1. monoclinic BaSc₂SrTe₆ in Cm, monoclinic: DFT-r2SCAN K0 27 GPa
2. monoclinic C₃Mg₂N₆Zn in C2/m, monoclinic: DFT-PBEsol (remark: doubtful: it relaxed to a cell whose proportions differ from the given one's by over 8%) K0 110 GPa